Simulation summary

Task: estimate the transition-state theory on r2SCAN+rVV10 result for (ethylcyclopentadienyl)(pyrrolyl)ruthenium adsorbed on a full inhibitor layer of bis(dimethylamino)dimethylsilane (bound by SiMe2(NMe2)2 + H* → SiC4H12N* + C2H7N; 2.1 per nm²), less one molecule per cell, on amorphous SiO2 with 4.1 OH/nm² (1.45 nm² periodic slab, gas held at 10 Pa) (remark: not checked against measurements; one patch of a glass that a learned potential made; the reference layer relaxed to a lower form; the slab has a lower form; with estimated vibrations).
Answer: log10 of the equilibrium fractional coverage of the molecular (non-dissociated) precursor state at 250 °C, ignoring its reactions -5.0